With DFT (PBEsol), we obtain for Al-site Ga (13-fold site) in Mn₃Al₁₀ (space group P6₃/mmc) (sublattice concentration 1/20) a substitution energy of 0.2 eV.
With PET-MAD-S 1.6+D3(BJ) (machine-learned potential), we obtain for Al-site In (site 3 of 4) in GaAl₄P₂As₃ (space group Cm) (sublattice concentration 1/12) a substitution energy of 0.6 eV.
Calculations on Ta-site Na (site 2 of 2) in 6R-tantalum disulphide (space group R3m) (sublattice concentration 1/8) with HSE06 hybrid DFT (remark: doubtful: it includes the strain energy of another functional's geometry) yield a substitution energy of 4.3 eV.
Calculations on Cd-site Ru in ilmenite-type cadmium metastannate (sublattice concentration 1/8) with DFT (PBEsol) yield a substitution energy of 2.9 eV.
Calculations on Pd-site Ni in LaYPd₂ (space group P4/mmm) (sublattice concentration 1/16) with r2SCAN meta-GGA yield a substitution energy of 1.2 eV.
With r2SCAN+SOC, we obtain for Th-site La (4-fold site) in trithorium tetranitride (Th₃N₄) (space group R3̄m) (sublattice concentration 1/21) (remark: doubtful: it includes the strain energy of another functional's geometry) a substitution energy of 1.9 eV.
Calculations on Y-site Er in Y₂HfP₃ (space group P3̄m1) (sublattice concentration 1/8) with MACE-MPA-0 (machine-learned potential) yield a substitution energy of 0.0 eV.
Calculations on Mo-site Pd in 2H-molybdenum(IV) selenide (sublattice concentration 1/8) with mBEEF (remark: doubtful: it includes the strain energy of another functional's geometry) yield a substitution energy of 3.5 eV.
With DFT (PBEsol), we obtain for Zn-site Ag (site 4 of 4) in MgZn₂O₃ (space group P3m1) (sublattice concentration 1/16) a substitution energy of 3.9 eV.
Calculations on Cr substituting for Sn in A15 V3Sn (space group Pm-3n) (1 in 8) with HSE06 hybrid DFT yield a substitution energy of 1.8 eV.
Calculations on O-site N (site 4 of 8) in HfTiGe₂O₈ (space group Cm) (sublattice concentration 1/24) with DFT (PBEsol) yield a substitution energy of 4.7 eV.
Calculations on P substituting for Ge in ilmenite-type ZnGeO3 (space group R-3) (1 in 8) with r2SCAN meta-GGA yield a substitution energy of 1.6 eV.